DFT results

CH₂C(CH₂)CO/Ru(101̄1)
functional: rev-vdW-DF2
shortest bond from adsorbate C to surface Ru: 2.10 Å
shortest bond from adsorbate O to surface Ru: 2.10 Å
longest C-H bond length within the adsorbate: 1.11 Å
longest C-C bond length within the adsorbate: 1.48 Å
C-O bond length within the adsorbate: 1.37 Å